Calculated properties

| crystal | space group | method | calculated energy band gap [eV] |
|---|---|---|---|
| ordered Hf0.5Zr0.5O2 | Cmmm, #65 | HSEsol | 5.3 |
| CaGe4O9 | C2, #5 | HSE06 with spin-orbit coupling | 5.2 |
| Ta16Mg7BiO48 | Fmmm, #69 | DFT-HSE06 | 0.0 |
| Al2CS | P-4m2, #115 | DFT-r2SCAN | 0.8 |
| Al3Tl5Se8 | P-42m, #111 | r2SCAN+rVV10 | 0.9 |
| W7LuS16 | R3m, #160 | HSE06+D3 | 0.0 |
| CdAg2SiO4 | I-4, #82 | r2SCANh | 1.0 |
| ZnCd2Te3 | Cc, #9 | DD-r2SCANH with spin-orbit coupling | 1.8 |
| In3NaAs2Se2 | P-4m2, #115 | DFT-HSE06 | 1.1 |
| Sn3NiGe8Te12 | P1, #1 | DFT-HSE06 | 0.0 |
| InZn2SbO6 | R3, #146 | DFT-HSE06 | 3.1 |
| VSCl | C2/m | HSE06+D3 | 1.8 |